formula & space group & case & functional & remark & change in the rigid work of separation per H atom (from the pure crystal's) [eV] & peak traction (in rigid separation, estimated at PBEsol's peak opening) [GPa] & relative change in the peak traction (from the pure crystal's, estimated at PBEsol's peak opening) [%] \\
\hline
Co & P63/mmc & (0001) cleavage with H occupying interstitial sites on the fracture plane, 1 H per primitive in-plane unit cell (planar density 19.12 × 10¹⁴ cm⁻²), electrically neutral cell, fracture plane between layers originally 1.98 Å apart & RPBE on rescaled PBEsol geometries & not checked against measurements & -0.47 & 23.7 & -17.7 \\